Calculated properties

NaMnF3 (Pna21) by r2SCAN+U => density 3.55 g/cm³, energy above competing phases -8 meV/atom [measured: NaMnF3 (Pnma): density = 3.492 g/cm³ (X-ray density)]
CaLa$_2$Ni$_2$ (#166) by r2SCAN meta-GGA => density 4.83 g/cm³, cohesive energy 4.04 eV/atom, states at Fermi level 0.989 per eV per atom
Nb$_2$As (#194) by DFT (PBE) => energy of formation -0.20 eV per atom
Pt$_3$BrCl$_5$ (#4) by r2SCAN+rVV10 => density 6.66 g/cm³, cohesive energy 3.43 eV/atom